{"formula": "a-InGaZnO4 at a low density of 4.75 g/cm³", "case": "O atom (of a hydroxyl; neighbours Ga at 1.81 Å (which has 4 O), Zn at 1.96 Å (4 O); H at 1.034 Å; 1.03 Å from the defect) at interstitial H (charge +1; as a hydroxyl; nearest metals Ga at 2.2 Å, Zn at 2.3 Å, Zn at 2.4 Å, In at 3.1 Å and Ga at 3.1 Å)", "xc": "HSE06 ΔSCF on r2SCAN geometries", "remark": "a learned potential made the glass; includes a lasting rearrangement of the glass; without the cell's charged background, about 0.2 eV higher per unit of positive charge", "core-level O 1s binding-energy shift (relative to its element's mean in the defect-free film) [eV]": 1.46}